Crystal & Theory & Remark & Result \\
\hline
HCHO adsorbed on the Rh (100) facet & rev-vdW-DF2 & this method missed its lab check on binding energies & harmonic Gibbs free energy of adsorption at 10 Pa and 200 °C -0.25 eV; harmonic Gibbs free energy of adsorption at 10 Pa and 300 °C 0.01 eV; harmonic Gibbs free energy of adsorption at 10 Pa and 400 °C 0.27 eV \\
Ag adsorbed on free-standing monolayer 1T-HfS2 & HSE & depends on the cell's size; not checked against measurements & zero-charge defect formation energy, bulk fcc silver reservoir 1.45 eV \\